Simulation summary

We ran r2SCAN on a Cu_Zn center in BeZnI4 (I222, orthorhombic) (substituted fraction x = 1/8) and found that its total spin magnetic moment of the cell is 1 Bohr magnetons and its maximum site-projected spin moment is 0.388 Bohr magnetons. When a Cd_Al center in Y3AlC3 (Pmma, orthorhombic) (substituted fraction x = 1/4) is calculated with SOGGA (remark: doubtful: it includes the strain energy of another functional's geometry), the ΔE_sub is 0.6 eV. When Cs2Cu2Cd2Se3S (Cm, monoclinic) is calculated with PBEsol, the ΔEf is -0.7 eV atom⁻¹. When a Nb_Zr center in Ba2ZrTiO6 (P4mm, tetragonal) (substituted fraction x = 1/4) is calculated with DD-PBE0, the computed HOMO-LUMO gap is 0.000 eV. When a (10-10)-oriented Y6GaSn2 surface (P-62m, hexagonal) (film thickness 21.3 Å) is calculated with r2SCAN, the E_surf is 1.0 J/m². We ran r²SCAN+D3(BJ)-ATM on a sheet of Sn5S8Se2 (C2/m, monoclinic) (2-layer) and found that its E_vac − E_CBM is 5.2 eV. We ran PBEsol on SrCaCr2O8 (I-4m2, tetragonal) and found that its average volume per atom is 14 Å³ per atom. We ran PBEsol on a neutral H interstitial in YSc2InN (P4/mmm) (30-atom cell, from the pure elements) and found that its defect formation enthalpy ΔHf is 0.0 eV. We ran r2SCAN on MgScGa (P-62m) and found that its lattice parameter a is 6.985 Å, its lattice constant c is 4.235 Å, its density ρ is 3.869 g/cm3, its mean nearest-neighbor separation is 2.784 Å and its shortest interatomic distance is 2.687 Å. When a (100)-oriented HfRuPdGa surface (I-4m2, tetragonal) (film thickness 8.4 Å) is calculated with r2SCAN, the DOS near EF (about ±0.2 eV) is 0.522 states/eV per atom. We ran HSE06 on HfZrNi3 (Cmc2_1, orthorhombic) and found that its ΔEf is -0.3 eV atom⁻¹. We ran LDA on a sheet of Sn2Pt2SSe7 (Cm, monoclinic) (2-layer) and found that its CBM effective mass is 0.69 mₑ. We ran HISS on a (101)-oriented Mg5LaAg4 surface (P4/mmm, tetragonal) (film thickness 9.7 Å) and found that its DOS near EF (about ±0.2 eV) is 0.438 states/eV per atom. We ran r2SCAN on a Va_Ag⁰ center (site 1 of 2) in Ba4Ag2O (P2_1/m, monoclinic) (vs. pure elements, 28 atoms/cell) and found that its defect formation enthalpy ΔHf is 0.4 eV. When a (10-10)-oriented Cd5ZnSe6 surface (P31m, trigonal) (film thickness 19.1 Å) is calculated with LDA, the ionization potential is 5.9 eV. We ran PBEsol on MnPdNi4 (P4mm) and found that its DOS near EF (about ±0.4 eV) is 1.371 states/eV per atom, its spin polarization near the Fermi level is -40.30 %, its modulus of rigidity (Hill average) is 72.28 GPa, its E_Hill is 191.1 GPa, its elastic stiffness c11 is 267.4 GPa and its elastic stiffness c12 is 80.74 GPa. We ran r²SCAN+rVV10 on Li2HfBr6 (P-31m, trigonal) (remark: doubtful: it includes the strain energy of another functional's geometry) and found that its ΔEf is -1.9 eV atom⁻¹. When neutral vanadium on the hafnium site in Hf2V3Rh (R-3m, rhombohedral) (24 atoms/cell) is calculated with r2SCAN, the DOS near EF (about ±0.4 eV) is 0.824 states/eV per atom. We ran r2SCAN on a (100) film of CaZn2AlSi (thickness ≈ 12 Å, indexed as {100} in the underlying tetragonal cell, Sr substituted for the outermost Ca) and found that its work function is 3.7 eV. When a Pb_Al center (site 5 of 5) in Ag3Al5 (P4mm, tetragonal) (substituted fraction x = 1/20) is calculated with HSEsol, the DOS near EF (about ±0.4 eV) is 0.282 states/eV per atom. When Ba5SrMg4 (P4/mmm) is calculated with HSE06, the DOS near EF (about ±0.4 eV) is 0.871 states/eV per atom. We ran HISS on a sheet of Ca2MnBr6 and found that its computed widest gap in the density of states around EF is 5.613 eV, its computed HOMO-LUMO gap is 5.613 eV and its maximum site-projected spin moment is 4.714 Bohr magnetons. When a (100)-oriented MgHg4STe4 surface (Imm2, orthorhombic) (film thickness 9.1 Å) is calculated with optB86b-vdW, the ionization potential is 5.2 eV. When a (100)-oriented Cs2CdAsH surface (P2_1/m, monoclinic) (film thickness 21.7 Å) is calculated with r2SCAN, the E_surf is 0.1 J/m².